{"formula": "TiInO3", "sg": "R3c", "xc": "RPBE+U", "remark": "doubtful: it includes the strain energy of another functional's geometry", "energy of mixing from Ti2O3 and In2O3 in the R-3c structure [meV/atom]": 56.51}